Q: What does r²SCAN+rVV10 give for MnAuF6 [R-3, no. 148]?
A: The magnetic moment is 0.2 μB per atom.

Q: What does HISS give for Ru2Al [P-3m1, no. 164] (with the lattice vectors of Cu2Al)?
A: The magnetic moment is 0.3 μB per atom.

Task: estimate the HSE12 result for HfRh2Fe [P4/mmm, no. 123] (remark: not the ground state; doubtful: the cell isn't fully relaxed).
Answer: magnetic moment 1.0 μB per atom

Q: What does DFT-PBEsol give for V3GaO8 [Cm, no. 8] (uniaxial strain ε = -2.4% along [010])?
A: The magnetic moment is 0.2 μB per atom.

Task: estimate the WC result for spinel CdV2O4 (remark: not the ground state).
Answer: magnetic moment 0.6 μB per atom

Q: What does MVS give for CoV2S6 [C2/m, no. 12] (with the lattice vectors of MnV2S6)?
A: The magnetic moment is 0.1 μB per atom.

Task: estimate the SCAN result for Li2MnSnSe4 [I-4] (-3% biaxial strain in the (001) plane).
Answer: magnetic moment 0.0 μB per atom

Task: estimate the PBEsol0 result for CrSbF6 [R-3].
Answer: magnetic moment 0.4 μB per atom

Task: estimate the DFT-r2SCAN result for Cs2KMoBr6 [Fm-3m, no. 225].
Answer: magnetic moment 0.3 μB per atom

Task: estimate the rSCAN result for NiAl7 [Fm-3m, no. 225] (with the lattice vectors of TiAl7).
Answer: magnetic moment 0.0 μB per atom

Q: What does DFT-PBEsol give for HfCrSi2C4 [P3m1, no. 156]?
A: The magnetic moment is 0.2 μB per atom.

Task: estimate the DFT-PBEsol result for La2Co4Ge3As [Amm2, no. 38].
Answer: magnetic moment 0.2 μB per atom

Q: What does PBEsol+SOC give for Gd6TeO12 [R-3, no. 148]?
A: The magnetic moment is 2.2 μB per atom.

Q: What does optB88-vdW+SOC give for CaPtMnSi2 [I-4m2, no. 119]?
A: The magnetic moment is 0.5 μB per atom.

Task: estimate the optPBE-vdW result for CmPd2 [Fd-3m] (remark: not the ground state).
Answer: magnetic moment 2.3 μB per atom

Q: What does DFT-PBEsol give for Mn2YBiO6 [R3, no. 146] (with the lattice vectors of Mg2YBiO6)?
A: The magnetic moment is 0.8 μB per atom.